First-principles data

Formula; Space group; Theory; Remark; Result
Rh3Pt2B2; C2/m; r²SCAN; -; enthalpy of formation -0.22 eV per atom
Pd8Si2As; C2/m; r²SCAN; -; "arsenic 4p occupation number per atom 3.5; arsenic 4p band centre (filled states only, Fermi level at zero) -4.79 eV"
Tl3YAc2S6; C2/m; HSE; -; calculated Eg 2.52 eV
Ca2Fe2O7; Imma; r2SCAN+U; -; electronic DOS at the Fermi energy 0.17 per eV per atom
Fe2B3; P63/mmc; r²SCAN; -; "Im ε_inter at ħω = 0.5 eV 39; Im ε_inter at ħω = 0.75 eV 23; Im ε_inter at ħω = 1 eV 15; Im ε_inter at ħω = 1.25 eV 17; Im ε_inter at ħω = 1.5 eV 16; Im ε_inter at ħω = 2 eV 23"
Cs2CuAmBr6; Fm-3m; r2SCAN+rVV10; -; "americium 5f band centre (filled states only, Fermi level at zero) -0.73 eV; bromine 4p occupation number per atom 5.5; bromine 4p band centre (filled states only, Fermi level at zero) -3.04 eV"
Ca3Zn4Si2; C2/m; r²SCAN; metallic, and in good metals electrons carry most of the heat; "B/G 1.35; longitudinal sound velocity vL 5.26 km s⁻¹; transverse wave speed cT 3.22 km s⁻¹; average elastic wave velocity vm 3.55 km s⁻¹; Debye temp. 383 K; minimal lattice thermal conductivity (k_min) 0.85 W/m-K"
RhPtGa4; P4/mmm; r²SCAN; -; "C11 165 GPa; C12 112 GPa; C13 125 GPa; C33 155 GPa; C44 31.9 GPa; C66 17.0 GPa"